Computed values

PET-MAD-S 1.6 (machine-learned potential) predicts that tetragonal Sr4Sc2C (space group I4_1/amd) (at 3 GPa) has a volume of 31.5 Å³/atom.

SevenNet-l3i5 (machine-learned potential) gives orthorhombic Ti3Pt2NiSi3 (space group Imm2) a volume of 16.1 Å³/atom.